Computed values

CuCoOSe (R3m) by DFT (PBE) (remark: doubtful) -> first-shell ⟨d⟩ at the Cu site 1.842 angstrom
SnSiO4 (C2) by DFT (r2SCAN) (remark: doubtful) -> direction-averaged hole mass mh (harmonic mean) 6.668 m_0
AlPO4 (P21) by HSE06@PBE -> calculated band gap 7.25 eV; vs measured: AlPO4 (phase not stated): optical gap 8.1 eV
GaAl2P2As (Imm2) by DFT (r2SCAN) -> volume per atom 21.3 Å3/atom